DFT results

Ce-doped polar orthorhombic ZrO2 (Pca2₁) with Ce on 6.25% of cation sites, single-domain (111) epitaxial film at -2% in-plane biaxial strain, single Zr30Ce2O64 SQS, 1 ∥ long axis, 3 ∥ polarization defined relative to the fluorite phase
functional: r2SCAN+rVV10
remark: not checked against measurements
elastic constant C11: 407 GPa
elastic constant C22: 394 GPa
elastic constant C33: 370 GPa
elastic constant C23: 135 GPa
elastic constant C13: 133 GPa
elastic constant C12: 173 GPa

wurtzite AlN with Mg on 4.17% of the cation sites and Zr on 4.17% of the cation sites, stress-free, one quasi-random Al44Mg2Zr2N48 cell, single domain
functional: DFT-HSE06
remark: not checked against measurements
elastic constant C11: 379 GPa
elastic constant C12: 142 GPa
elastic constant C13: 115 GPa
elastic constant C33: 337 GPa
elastic constant C44: 115 GPa

polar orthorhombic (space group No. 29) Hf0.5Zr0.5O2 co-substituted with Al (12.5% of cation sites) and Ti (6.25% of cation sites) plus compensating O-site vacancies (3.12% of O sites), fully relaxed, one Hf13Zr13Al4Ti2O62 special quasirandom structure (SQS), single-domain, x_1 along the long axis and x_3 along P, with P referenced to fluorite
functional: r2SCAN+rVV10
remark: not checked against measurements; a more distorted form of the stress-free polar phase is lower
elastic constant C11: 246 GPa
elastic constant C22: 343 GPa
elastic constant C33: 314 GPa
elastic constant C23: 113 GPa
elastic constant C13: 47 GPa
elastic constant C12: 109 GPa

polar Pca2₁ HfO2 containing Sm on 18.8% of cation sites together with compensating O-site vacancies on 4.69% of O sites, fully relaxed, one Hf26Sm6O61 special quasirandom structure (SQS), single-domain, x_1 along the long axis and x_3 along P, with P referenced to fluorite
functional: DFT-PBEsol
remark: not checked against measurements; the polar phase is strongly distorted
elastic constant C11: 334 GPa
elastic constant C22: 372 GPa
elastic constant C33: 367 GPa
elastic constant C23: 132 GPa
elastic constant C13: 117 GPa
elastic constant C12: 127 GPa

wurtzite Ga0.75Sc0.25N with In on 8.33% of the cation sites, stress-free, one quasi-random Ga32Sc12In4N48 cell, single domain
functional: DFT-HSE06
remark: not checked against measurements
elastic constant C11: 295 GPa
elastic constant C12: 135 GPa
elastic constant C13: 116 GPa
elastic constant C33: 263 GPa
elastic constant C44: 80 GPa

polar orthorhombic (Pca21) ZrO2 with In on 12.5% of the cation sites and Ta on 12.5% of the cation sites, stress-free, one quasi-random Zr24In4Ta4O64 cell, single domain, axis 1 the long one and 3 along the polarization as counted from fluorite
functional: DFT-PBEsol
remark: not checked against measurements
elastic constant C11: 311 GPa
elastic constant C22: 358 GPa
elastic constant C33: 346 GPa
elastic constant C23: 122 GPa
elastic constant C13: 91 GPa
elastic constant C12: 127 GPa

polar orthorhombic (Pca21) Hf0.5Zr0.5O2 with Mg on 3.12% of the cation sites and compensating vacancies on 1.56% of the O sites, (111) film at +3% biaxial strain, one quasi-random Zr16Hf15MgO63 cell, single domain, axis 1 the long one and 3 along the polarization as counted from fluorite
functional: DFT (LDA)
remark: not checked against measurements
elastic constant C11: 290 GPa
elastic constant C22: 374 GPa
elastic constant C33: 380 GPa
elastic constant C23: 117 GPa
elastic constant C13: 85 GPa
elastic constant C12: 105 GPa

polar orthorhombic (space group No. 29) ZrO2 co-substituted with La (6.25% of cation sites) and Gd (6.25% of cation sites) plus compensating O-site vacancies (3.12% of O sites), fully relaxed, one Zr28La2Gd2O62 special quasirandom structure (SQS), single-domain, x_1 along the long axis and x_3 along P, with P referenced to fluorite
functional: r2SCAN+rVV10
remark: not checked against measurements; the polar phase is strongly distorted
elastic constant C11: 306 GPa
elastic constant C22: 375 GPa
elastic constant C33: 371 GPa
elastic constant C23: 136 GPa
elastic constant C13: 102 GPa
elastic constant C12: 138 GPa

wurtzite Al0.75Sc0.25N with Hf on 18.8% of the cation sites and compensating vacancies on 6.25% of the cation sites, stress-free, one quasi-random Al24Sc12Hf9N48 cell, single domain
functional: DFT-r2SCAN
remark: not checked against measurements
elastic constant C11: 275 GPa
elastic constant C12: 166 GPa
elastic constant C13: 131 GPa
elastic constant C33: 164 GPa
elastic constant C44: 119 GPa

polar Pca2₁ ZrO2 containing Sc on 18.8% of cation sites together with compensating O-site vacancies on 4.69% of O sites, fully relaxed, one Zr26Sc6O61 special quasirandom structure (SQS), single-domain, x_1 along the long axis and x_3 along P, with P referenced to fluorite
functional: DFT-r2SCAN
remark: not checked against measurements; a more distorted form of the stress-free polar phase is lower
elastic constant C11: 275 GPa
elastic constant C22: 372 GPa
elastic constant C33: 387 GPa
elastic constant C23: 124 GPa
elastic constant C13: 89 GPa
elastic constant C12: 126 GPa

wurtzite GaN co-doped with Zn (16.7% of cation sites) and Sn (16.7% of cation sites), cell and ions relaxed to zero stress, one Ga32Zn8Sn8N48 SQS cell, single ferroelectric domain
functional: DFT-r2SCAN
remark: not checked against measurements
elastic constant C11: 312 GPa
elastic constant C12: 124 GPa
elastic constant C13: 93 GPa
elastic constant C33: 338 GPa
elastic constant C44: 81 GPa

wurtzite AlN doped with 4.17% B on the cation sites, (0001) film, 0% epitaxial strain, one Al46B2N48 SQS supercell, single-domain state
functional: DFT-r2SCAN
remark: not checked against measurements
elastic constant C11: 414 GPa
elastic constant C12: 139 GPa
elastic constant C13: 107 GPa
elastic constant C33: 392 GPa
elastic constant C44: 125 GPa